Calculated properties

crystal  case  functional  remark  result
methylated amorphous SiO2 as a model for SiOCH, with 2.8 Si–CH3 nm⁻² and 1.4 OH nm⁻²  reaction OH* + Hthd → thd* + H2O (Hthd = 2,2,6,6-tetramethyl-3,5-heptanedione (enol)), 1.45 nm² periodic slab model  HSE06-D3(BJ)//r2SCAN+rVV10  r2SCAN+rVV10 missed its lab check on barriers; a higher saddle may lie on the way; one patch of a glass that a learned potential made; the slab may have a lower form  activation barrier relative to the adsorbed state 2.02 eV; apparent activation energy relative to the separated reactants 0.86 eV
otherwise H-saturated Si(001)-2×1 with in-plane strain ε∥ = −1.5%  reaction Cl* + H* → HCl(g) (recombinative desorption) at the two atoms of one dimer (Si-Cl and Si-H), 2.29 nm² simulation cell  RPBE//r2SCAN+rVV10  r2SCAN+rVV10 missed its lab check on barriers; the saddle may be that of another motion  reaction barrier 2.52 eV; energy barrier of the reverse surface reaction, from adsorbed products 0.00 eV; overall reaction barrier, maximum energy rise from any state to a subsequent state, including product desorption 2.52 eV